First-principles data

Formula	Symmetry	Functional	Result	experimental value
tetragonal SrMoO4	-	r2SCANh, of the electrons alone, at long wavelengths	birefringence Δn 0.000; refraction index 1.828	refractive index 1.91 (at 589 nm)
AgMn(PO4)2	P21/c, monoclinic	Slack's formula on r2SCAN+U's elastic constants	phonon thermal conductivity at T = 300 K (Slack model) 3.6 W/(m·K)	-
BaGe2O5	Cmce	strained cells' levels (r2SCAN, without spin-orbit coupling)	hole deformation potential 2.4 eV	-
(211)-oriented antiperovskite Ca3SnO surface	-	r2SCAN meta-GGA	surface energy γ 0.99 J m⁻²	-